r2SCAN+rVV10 gives the reaction Cl* + H* → HCl(g) (recombinative desorption) at two bonded surface atoms (In-Cl and N-H) on otherwise clean (10-10)-oriented InN surface (1.61 nm² cell) (remark: not checked against measurements) a reaction energy (to the separated products) of 3.28 eV, a reaction energy (to the adsorbed products, before desorption) of 2.79 eV and a desorption energy of the gaseous product of 0.49 eV.
r2SCAN+rVV10//rev-vdW-DF2 gives the reaction RuCl(CO)3* + AlH3Cl* → RuHCl(CO)3* + AlH2Cl* on Al/Ru-terminated RuAl(110) (remark: this method puts whole depositions too far uphill; the slab's lower magnetic state isn't used) a reaction energy (each species adsorbed separately) of -0.51 eV.
optB88-vdW//rev-vdW-DF2 gives the dissociation of adsorbed BF3 into adsorbed BF2 and F on Ir(100) (remark: not checked against measurements) a reaction energy (each species adsorbed separately) of 0.49 eV.
r2SCAN+rVV10 gives the reaction Si-O + HCl → Si-Cl + H-O of one molecule with one Si-O bond in normal-density SiO2 continuous random network generated by bond switching (at one 1.64 Å bond picked for a low transition state, with the attacked Si bonded to 4 O, and the leaving O to 2 Si at an angle of 113° to the bond) (remark: this method missed its lab check on reaction energies; the glass is a bond-switching model) a reaction energy (from the free gas and the empty glass, negative if favourable) of 0.35 eV.
ωB97M-V//r2SCAN+rVV10 gives the reaction H* + H* → H2(g) (recombinative desorption) at two bonded surface atoms (Ga-H and N-H) on otherwise clean GaN(10-10) with one Si atom in the nearest like top site that isn't bonded to the site (1.32 nm² cell) (remark: not checked against measurements) a reaction energy (to the separated products) of 2.02 eV, a reaction energy (to the adsorbed products, before desorption) of 1.83 eV and a desorption energy of the gaseous product of 0.19 eV.
optB88-vdW//rev-vdW-DF2 gives O2* → 2 O* on MeCp-precovered Rh(211) (1.7 MeCp nm⁻²) (1.78 nm² cell) (remark: not checked against measurements; the layer rearranges into a lower form than its reference; it may split as it lands; the layer has a lower arrangement that the search missed) a reaction energy (each species adsorbed separately) of -2.32 eV.
RPBE//r2SCAN+rVV10 gives the reaction N-SiCl3* + NH2 → N-SiCl2(NH2)* + Cl (ligand's substitution by a radical; following N-H* + SiCl4 → N-SiCl3* + HCl; the grafted Si is bonded to one NH of the surface) on β-Si3N4(0001) terminated with 6.0 NH2 and 6.0 NH groups per nm² (1.50 nm² cell) (remark: not checked against measurements) a reaction energy (from the separated reactants to the separated products) of 0.11 eV, a reaction energy (from the separated reactants to the separated products, at the best site found) of 0.05 eV, a reaction energy (from the separated reactants to the adsorbed products, before desorption) of -1.10 eV and a desorption energy of the gaseous product of 1.21 eV.
optB88-vdW//rev-vdW-DF2 gives splitting of chemisorbed CH3NC(CH3)N into adsorbed CH3NC(CH2)N and a hydrogen adatom on Al-terminated NiAl(100) (remark: not checked against measurements) a reaction energy (each species adsorbed separately) of -0.59 eV.
rev-vdW-DF2 gives the reaction Ta(CH3O)5(NH2)* → Ta(CH3O)5(NH)* + H* on N-terminated ε-TaN(10-11) (remark: this method puts whole depositions too far uphill) a reaction energy (each species adsorbed separately) of -1.74 eV.
RPBE//rev-vdW-DF2 gives the reaction Ni(iPr-amd)* → Ni(CH3CH(CH2)NC(CH3)NCH(CH3)CH3)* + H* on Ni/Si-terminated NiSi(010) (axes b < a < c) (iPr-amd: N,N'-diisopropylacetamidinate) (remark: this method puts whole depositions too far uphill; may include a sideways shift of the top layer, which this method favours) a reaction energy (each species adsorbed separately) of -0.09 eV.
RPBE//rev-vdW-DF2 predicts that the reaction Si2H6* → 2 SiH3* on Ni-terminated δ-Ni2Si(100) (axes b < a < c) precovered with 5.7 CO per nm² (1.05 nm² cell) (remark: not checked against measurements; an adsorbate has partly split; it may split as it lands; the layer rearranges into a higher form than its reference, and a lower one may exist) has a reaction energy (each species adsorbed separately) of -0.96 eV.
rev-vdW-DF2 predicts that the elementary step CH2CCHNH* → CH2CCHN* + H* on the Al/Cu-terminated θ-CuAl2(101) surface (remark: not checked against measurements; the surface itself rearranges) has a reaction energy (each species adsorbed separately) of 0.31 eV.